Computed values

Crystal  Space group  System  Method  Result
Heusler FeCo2Ge  Fm-3m  +2.4% uniaxial strain along [110]  DFT-PBEsol  near-Fermi-level density of states (DOS, window half-width ≈ 0.2 eV) 1.127 states/eV per atom; mean magnitude of the group velocity on the Fermi surface 2.156 10⁵ m/s; spin polarisation near the Fermi level -66.12 %; largest atomic spin magnetic moment 2.800 μB; strain energy 4.295 meV per atom; uniaxial stress σ (positive in tension) 4.990 GPa
ZrWCoSi2  I-4m2  +1.5% biaxial strain in the (110) plane  DFT-PBEsol  near-Fermi-level density of states (DOS, window half-width ≈ 0.2 eV) 0.862 states/eV per atom; spin polarisation near the Fermi level -31.02 %; largest atomic spin magnetic moment 0.941 μB; strain energy 7.201 meV per atom; mean biaxial stress (tension positive) 5.090 GPa